Calculated properties

Formula & Symmetry & Case & Functional & Remark & Result \\
\hline
Ag2ZnGeTe4 & I-42m & - & DFT-r2SCAN & - & density 5.858 g/cm³; mean distance to the nearest neighbour 2.674 Å; lattice constant a 6.149 Å; mean distance from Ag to its 4 nearest neighbours 2.760 Å \\
In2N4ScY & P4/mmm & under biaxial strain of +3.6% in the (001) plane & DFT-r2SCAN & - & lattice constant a 4.852 Å; lattice constant c 4.593 Å; density 6.442 g/cm³; mean distance to the nearest neighbour 2.297 Å; shortest distance from Y to its first shell of neighbours 2.297 Å; longest distance from Y to its first shell of neighbours 2.426 Å \\
BaBrClH & Pm & at p = 4 GPa & DFT-PBEsol & - & lowest optical phonon at the zone centre (negative if imaginary) 49.19 cm⁻¹ \\
Bi3InS6 & R3m & (0001) biaxial strain, ε_∥ = +4.5%, ε_⊥ = 0 & DD-RSH-CAM+SOC & - & theoretical band gap 0.84 eV \\
H4KRb3 & Cmmm & - & DFT-PBEsol & - & bulk modulus 13 GPa \\
BeInAlTeSe3 & P1 & at 3 GPa & DFT-r2SCAN & - & lowest optical phonon at the zone centre (negative if imaginary) 69.53 cm⁻¹; mean electronic relative permittivity 6.716; long-wavelength refractive index (mean over directions) 2.591 \\
rhombohedral antimony & - & - & TASK & - & density of states within about 0.2 eV of the Fermi level 0.033 states/eV per atom \\
CoNiAgAl & Pmm2 & - & PBEsol+SOC & - & net moment 0.32 μB/atom \\
Ba2CF2N2 & P-3m1 & - & DFT-r2SCAN & - & energy of formation -2.37 eV/atom \\
AgHg2InS4 & I-42m & uniaxial strain ∥ [001]: +1% & DFT (LDA) & without LO-TO splitting & top optical phonon 314 cm-1 \\
alpha-sodium aluminate & - & - & DFT-HSE06 & - & theoretical band gap 6.91 eV \\
AlCuTi & Imma & - & DFT-PBEsol & - & resistivity times mean free path, ρλ (mean over directions) 12.55 10⁻¹⁶ Ω m²; Poisson's ratio (Hill average) 0.242; longitudinal speed of sound in a polycrystal 6.767 km/s; transverse speed of sound in a polycrystal 3.949 km/s; elastic Debye temperature 538.5 K \\
MoSe3TeV & P3m1 & - & rVV10 & without LO-TO splitting & top optical phonon 315 cm-1 \\
AlInTiY & P4mm & - & DFT (LDA) & not the ground state & energy of formation -0.31 eV/atom \\
AgLaOSe & P4/nmm & uniaxial strain ∥ [001]: -1% & DFT-PBEsol & doubtful & mean electronic relative permittivity 7.947; long-wavelength refractive index (mean over directions) 2.819 \\
BaZn2AlSn & Fmm2 & - & DFT-HSE06 & - & volume 24.4 Å³/atom \\